According to DFT (PBE), TaMnB<sub>4</sub> in R3m has an electronic DOS in a window of about ±0.2 eV centered on the Fermi energy of 0.402 states/eV per atom, an electron spin polarization in an energy window around E<sub>F</sub> of 15.20 % and a maximum spin magnetic moment on a single atom of 1.445 μB.